First-principles data

- AlBN2 [P3m1], uniaxial ε_[1-100] = -2.25%, ε⊥ = 0: DFT-r2SCAN orientationally averaged effective hole mass (harmonic average) 0.832 m_0
- rhombohedral SnCdO3: DFT (LDA) (remark: doubtful) orientationally averaged effective hole mass (harmonic average) 2.468 m_0
- ScAlN2 [P-4m2], +0.75% biaxial strain in the (100) plane: DFT-PBEsol orientationally averaged effective hole mass (harmonic average) 1.860 m_0, E(ε) − E(0) 1.335 meV per atom, average of the two in-plane principal stresses (tension taken as positive) 2.467 GPa
- rocksalt CsF [Fm-3m], -3% equibiaxial strain in (001): DFT-r2SCAN orientationally averaged effective hole mass (harmonic average) 1.688 m_0, average of the two in-plane principal stresses (tension taken as positive) -2.234 GPa
- Cs4ICl3 [Im-3m]: DFT (LDA) orientationally averaged effective hole mass (harmonic average) 0.714 m_0, Hill shear modulus 12.27 GPa, Hill-averaged Young's modulus 30.89 GPa, highest Γ-point phonon frequency of the simulation cell 115.4 cm⁻¹, energy of mixing ΔE_mix (reference states: CsCl and CsI, both in space group Pm-3m) 47.28 meV per atom, isotropic Poisson ratio (VRH) 0.259
- fluorite CaF2, -3% equibiaxial strain in (001): DFT (LDA) orientationally averaged effective hole mass (harmonic average) 1.728 m_0
- HfSiC2 [R3m], +1.2% equibiaxial strain in (0001): DFT-PBE (remark: doubtful) orientationally averaged effective hole mass (harmonic average) 1.411 m_0
- B2AsSb [R3m], -3% uniaxial deformation along [0001]: PBE+D3 orientationally averaged effective hole mass (harmonic average) 0.225 m_0